With transition-state theory on HSE06-D3(BJ)//r2SCAN+rVV10 with a ωB97M-V cluster correction, we obtain for the etch step (*Si)SiCl3 → *SiCl + SiCl2(g) (SiCl2 leaving; once the site has reacted with 2 HCl) on Si(111) with one H on each top Si atom (1.15 nm² slab cell) (remark: r2SCAN+rVV10 missed its lab check on barriers) a log10 of the rate constant of the barrier-crossing step at 25 °C, with k in s⁻¹ of -18.8, a log10 of the rate constant of the barrier-crossing step at 250 °C, with k in s⁻¹ of -5.0 and a log10 of the rate constant of the barrier-crossing step at 600 °C, with k in s⁻¹ of 2.3.
With detailed balance with unit sticking on r2SCAN+rVV10//rev-vdW-DF2, we obtain for CH3C(CH2)CH3 adsorbed on Si-terminated Mo3Si(110) (remark: the same calculation in rev-vdW-DF2 missed its lab check on binding energies) a log10 k_des(200 °C) in s⁻¹ of 9.9, a log10 k_des(300 °C) in s⁻¹ of 10.9 and a log10 k_des(400 °C) in s⁻¹ of 11.6.
With HSE06 on r2SCAN geometries, we obtain for an In atom (with a share of the trapped electrons; neighbours O at 2.10, 2.11, 2.48 and 2.49 Å; H at 1.95 Å; nearest metal In at 2.77 Å; 1.43 Å from the defect) at an O vacancy holding one H (charge -1; as H on metal; the missing O was bonded to 2 In and 1 Ga; nearest metals In at 1.4 Å, In at 2.1 Å, Ga at 2.7 Å, Ga at 3.2 Å and Zn at 3.2 Å) in reduced-density amorphous InGaZnO4 (ρ = 5.53 g cm⁻³) (remark: such values missed their lab check, which had only other elements; a learned potential made the glass; it may ionize in a larger cell; metals trap two of the electrons, and in HSE06 such forms are almost never as stable as charge +1) a QCC C_Q for In-115 of -304 MHz and a quadrupolar asymmetry parameter ηQ of 0.54.
Calculations on the elementary step Si2H6_ad → 2 SiH3_ad on Rh(111) with a Cl precoverage of 4.0 × 10¹⁴ atoms/cm² (slab cell with a surface area of 1.01 nm²) with harmonic transition-state theory on optB88-vdW//rev-vdW-DF2 (remark: the same calculation in rev-vdW-DF2 missed its lab check on clean surfaces' barriers; it may split as it lands; the path may rise further; only an estimate, as no saddle converged; further bonds break past the saddle) yield a log10 k_fwd (s⁻¹) at 200 °C of 11.4, a log10 k_fwd (s⁻¹) at 300 °C of 11.5 and a log10 k_fwd (s⁻¹) at 400 °C of 11.6.